First-principles data

| compound | system | functional | remark | energy change of reaction from isolated reactants to adsorbed products [eV] |
|---|---|---|---|---|
| OH-terminated amorphous Al2O3 (7.2 OH nm⁻²) | reaction MoCl5 → MoCl4* + Cl* at a full inhibitor layer of phenylphosphonic acid (bound by PhPO3H2 + OH* → PC6H6O3* + H2O; 3.6 per nm²), 1.11 nm² cell | rev-vdW-DF2//r²SCAN+rVV10 | not checked against measurements; one patch of a glass that a learned potential made; the slab has a lower form | 1.09 |